Calculated properties

amorphous InGaZnO4 (cooled at 270 K/ps), O atom (bonded to 2 Ga and 1 Zn; 3.45 Å from the defect) at an O vacancy holding one H (charge +1; as H on metal; the missing O was bonded to 2 In and 1 Zn; nearest metals Zn at 1.9 Å, In at 2.1 Å, In at 2.3 Å, Ga at 3.2 Å and Ga at 3.3 Å)
functional: r2SCAN
remark: not checked against measurements; a learned potential made the glass; without the cell's charged background, about 0.2 eV higher per unit of positive charge; with the core hole its sign may differ
initial-state contribution to the O 1s binding energy shift from the average over O atoms in the defect-free film: 0.46 eV
O 1s BE shift (initial state only, same atom, defective minus pristine): 0.07 eV